DFT results

DFT-PBEsol gives a (110)-oriented film of AgAu8Pd2 (about 8 Å thick (on the ordered crystal's own axes), with Ni for the outermost Au) a density of states within about 0.2 eV of the Fermi level of 0.731 states/eV per atom, a spin polarisation near the Fermi level of -46.32 % and a largest spin moment on one atom of 0.443 μB.
DFT-r2SCAN gives NiCo (100) (No. 62) (8.5 Å film) a density of states within about 0.2 eV of the Fermi level of 0.754 states/eV per atom, a spin polarisation near the Fermi level of -65.36 % and a largest spin moment on one atom of 2.109 μB.
DFT-PBEsol predicts that AlPt2Ba2 (No. 166) has a density of states within about 0.2 eV of the Fermi level of 0.703 states/eV per atom.
DFT-PBEsol gives LaCuNiGe2 (I-4m2) a density of states within about 0.2 eV of the Fermi level of 0.447 states/eV per atom.
DFT-HSE06 predicts that VHf4N4 (110) (No. 87) (9.8 Å film) has a density of states within about 0.2 eV of the Fermi level of 0.300 states/eV per atom.
DFT-HSE06 predicts that ZnIr3 (11-20) (No. 187) (8.2 Å film) has a density of states within about 0.2 eV of the Fermi level of 0.508 states/eV per atom.
DFT-PBEsol gives Bi2Ti2Sr2OF2 (100) (No. 139) (8.1 Å film) a density of states within about 0.2 eV of the Fermi level of 0.481 states/eV per atom.
DFT (LDA) predicts that a sheet of GeTe (R-3m) (4 layers) has a density of states within about 0.2 eV of the Fermi level of 0.056 states/eV per atom.
r2SCAN+D3(BJ) gives IrGe (100) (No. 62) (13.9 Å film) a density of states within about 0.2 eV of the Fermi level of 0.510 states/eV per atom.
DFT-HSE06 predicts that Nb4Ta2CN5 (100) (No. 12) (5.6 Å film) has a density of states within about 0.2 eV of the Fermi level of 0.311 states/eV per atom.
DFT-r2SCAN predicts that Al4Pt2Mn (0001) (No. 166) (13.5 Å film) has a density of states within about 0.2 eV of the Fermi level of 0.268 states/eV per atom, a spin polarisation near the Fermi level of 39.15 % and a largest spin moment on one atom of 3.638 μB.
HSE03 predicts that SnPdRhHf (110) (No. 216) (9.2 Å film) has a density of states within about 0.2 eV of the Fermi level of 0.520 states/eV per atom.
r2SCAN+SOC predicts that the (010) surface of MgZr3Pt2PdIn2 (Amm2) (19.6 Å film) has a density of states within about 0.2 eV of the Fermi level of 0.614 states/eV per atom.
DFT-r2SCAN predicts that Au4Pd2Ca (No. 139) has a density of states within about 0.2 eV of the Fermi level of 0.326 states/eV per atom.
OFR2 gives Au3Sn2 (Fdd2) a density of states within about 0.2 eV of the Fermi level of 0.296 states/eV per atom.
r2SCAN+D3(BJ) predicts that TiZr2Te6 (No. 12) has a density of states within about 0.2 eV of the Fermi level of 0.287 states/eV per atom.
DFT-r2SCAN gives Y6MnAs2 (P-62m) a density of states within about 0.2 eV of the Fermi level of 0.356 states/eV per atom, a spin polarisation near the Fermi level of 27.48 % and a largest spin moment on one atom of 3.855 μB.
DFT-PBEsol gives Ga2PdSc3 (101) (No. 123) (12.6 Å film) a density of states within about 0.2 eV of the Fermi level of 0.723 states/eV per atom.
DFT-PBEsol predicts that the (10-10) surface of Zr2V3Ir (P63/mmc) (4.4 Å film) has a density of states within about 0.2 eV of the Fermi level of 1.669 states/eV per atom.
LDA (VWN) predicts that copper germanide (10-11) (No. 194) (12.2 Å film) has a density of states within about 0.2 eV of the Fermi level of 0.314 states/eV per atom.
MVS gives Mo3GeSi5 (No. 44) a density of states within about 0.2 eV of the Fermi level of 0.075 states/eV per atom.
DFT-HSE06 gives Zr2GaN (R3m) a density of states within about 0.2 eV of the Fermi level of 0.310 states/eV per atom and a mean Fermi velocity of 5.729 10⁵ m/s.
DFT-PBEsol predicts that W6Ta (10-10) (No. 148) (6.8 Å film) has a density of states within about 0.2 eV of the Fermi level of 0.911 states/eV per atom.
DFT-PBEsol gives palladium(II) selenide (101) (No. 131) (9.5 Å film) a density of states within about 0.2 eV of the Fermi level of 0.312 states/eV per atom.
DFT-r2SCAN predicts that the (110) surface of Mg2CuAl (P4mm) (8.5 Å film) has a density of states within about 0.2 eV of the Fermi level of 0.418 states/eV per atom.
HSE12 gives Ru3Nb2Ti (11-20) (No. 164) (4.4 Å film) a density of states within about 0.2 eV of the Fermi level of 0.560 states/eV per atom.
DFT-PBEsol gives NbTi4N4 (100) (No. 87) (13.3 Å film) a density of states within about 0.2 eV of the Fermi level of 0.547 states/eV per atom.
mBEEF gives a (10-10)-oriented film of Zr8Sc (about 7 Å thick ({11-20} on the underlying hexagonal axes), with Hf for the outermost Zr) a density of states within about 0.2 eV of the Fermi level of 1.715 states/eV per atom.
N12 predicts that dicobalt nitride (No. 162) has a density of states within about 0.2 eV of the Fermi level of 0.947 states/eV per atom.
DFT-PBEsol predicts that Ga2Ni2Sr (101) (No. 139) (11.5 Å film) has a density of states within about 0.2 eV of the Fermi level of 0.571 states/eV per atom.
DFT-r2SCAN gives In3Pt2 (10-10) (No. 164) (7.9 Å film) a density of states within about 0.2 eV of the Fermi level of 0.305 states/eV per atom.
DFT-HSE06 predicts that MoPAs (No. 12) has a density of states within about 0.2 eV of the Fermi level of 0.139 states/eV per atom.